Calculated properties

Task: estimate the r²SCAN result for a (10-11) slab of YNi2 (P6/mmm) (remark: on (10−11), next to Ni and Y).
Answer: r2SCAN CH4(g) dissociative chemisorption barrier 0.80 eV, CH4 dissociation barrier relative to the adsorbed molecule at the r2SCAN level 0.99 eV, r2SCAN saddle-point energy for CH4 dissociation 0.80 eV and r2SCAN energy of CH4 fragments coadsorbed on neighboring sites -0.52 eV

Task: estimate the r²SCAN result for the (11-20) surface of Ba23HgSb8(BO3)8 (P3m1) (remark: perhaps lowered by a distortion).
Answer: surface energy σ 0.7 J/m^2

Task: estimate the r²SCAN+U result for a (010) slab of Sc2V3O8 (P-1).
Answer: H2O adsorption energy (ΔE_ads) at a cationic metal or metalloid center -1.36 eV, CO adsorption energy (ΔE_ads) at a cationic metal or metalloid center -0.79 eV and E_ads(CO) − E_ads(H2O) on a metal or metalloid ion 0.58 eV

Task: estimate the G0W0@r²SCAN, before the exciton result for MgHgTe2 (P-4m2).
Answer: computed G0W0 band gap without excitonic effects 1.70 eV

Task: estimate the the study of adsorption in HSE06 (starting from r²SCAN+rVV10's structures) result for a (010) slab of MgIn2SnN4 (Pmn2_1).
Answer: O adsorption energy (HSE06) 2.10 eV, S adsorption energy (HSE06) -0.45 eV and HSE06 adsorption energy difference ΔE_O* − ΔE_S* 2.55 eV

Task: estimate the r²SCAN+rVV10 result for InS (indium monosulfide) (P-3m1).
Answer: K0 30 GPa

Q: What does r²SCANh give for Mg3CdO4 (Pmn2_1)?
A: The net spin moment is 0.0 μB/atom.

Q: What does r²SCAN+U give for Cu3Ge2Ta2O12 (Pn-3) (remark: the magnetic order is undecided)?
A: The net spin moment is 0.0 μB/atom.

Q: What does r²SCAN give for Ca2LaGeS4Cl3 (Cmc2_1)?
A: The average volume per atom is 24 Å3/atom.

Task: estimate the r²SCAN result for a (010) slab of Ca2Pt (Pnma).
Answer: E_vac − EF 2.7 eV

Q: What does r²SCAN+rVV10 give for K6Ba2SrTe6 (R-3)?
A: The net spin moment is 0.0 μB/atom.

Q: What does r²SCAN give for a (111) slab of Y2AgGa (Fm-3m)?
A: The surface energy σ is 1.2 J/m^2.

Task: estimate the r²SCAN result for a (201) slab of Tm2InSi2 (P4/mbm).
Answer: surface energy σ 1.1 J/m^2

Task: estimate the r²SCAN+rVV10 result for YZrGe2 (Pbcm).
Answer: formation enthalpy -0.9 eV per atom

Q: What does r²SCAN+D4 give for Bi2SbTe3 (P-3m1)?
A: The shear modulus is 19 GPa and the Young's modulus E is 46 GPa.

Task: estimate the G0W0 with the Bethe-Salpeter equation (from r²SCAN) result for H2SiCO (P4/m).
Answer: computed optical bandgap at the G0W0/BSE level 6.51 eV, lowest direct exciton energy (G0W0+BSE) 6.57 eV and computed binding energy of the exciton associated with the optical gap 0.65 eV